First-principles data

EV93 run on YCoSn (Pnma), (100) surface, 3.6 Å film finished: VBM depth below vacuum = 2.99 eV
DFT (PBEsol) run on Mn4NbZr (F-43m, cubic), neutral Nb on the Mn site, 24-atom host supercell finished: density of states N(E) averaged over approximately EF ± 0.4 eV = 1.295 states/eV per atom, spin polarisation near the Fermi level = 11.27 %, net spin magnetization integrated over the cell = 9.135 μB, maximum spin magnetic moment on a single atom = 0.813 μB
HSE06 hybrid DFT run on Pd3Se (Cmcm, orthorhombic), N replacing Se, substituted fraction x = 1/8 finished: energy of substitution = 3.72 eV
DFT-LDA run on monoclinic gallium monotelluride (C2/m, monoclinic), Hg replacing Ga (site 1 of 3), 16.7% Hg doping (remark: doubtful) finished: net spin magnetization integrated over the cell = 0.134 μB, maximum spin magnetic moment on a single atom = 0.055 μB
r2SCAN+D3(BJ) run on ThOI2 (R3m, rhombohedral), two-dimensional structure, 2-layer slab finished: theoretical minimum direct energy gap = 1.930 eV
DFT (PBEsol) run on LaCoAl (C2/m), (010) surface, 6.6 Å film finished: theoretical bandgap energy = 0.00 eV
DFT (PBEsol) run on In2Pd4ZrHf (P-6m2, hexagonal), neutral interstitial Zr, 32-atom cell, chemical potentials of the pure elements finished: E_f = 0.63 eV
HSE06 hybrid DFT run on (110) Mo3Ta2 surface (P4/mmm, tetragonal), 4.5 Å thin film finished: theoretical bandgap energy = 0.00 eV
rev-vdW-DF2 run on (10-11) Al2Nb2Ti3 surface (R-3m, rhombohedral), 7.6 Å thin film (remark: doubtful: it includes the strain energy of another functional's geometry) finished: surface energy γ = 2.32 J m-2
HSE06 hybrid DFT run on AlY3C3 (Pmma, orthorhombic), Cd replacing Al, substituted fraction x = 1/4 finished: energy of substitution = 0.71 eV
rVV10 run on Hf2Zr2S7Te (Pm), Se substituting for S (site 3 of 7), 1 in 14 finished: density of states N(E) averaged over approximately EF ± 0.4 eV = 0.174 states/eV per atom
HSE12 run on Hf2NiZnN (P4/nmm), (100) surface, 6.8 Å film finished: WF = 3.67 eV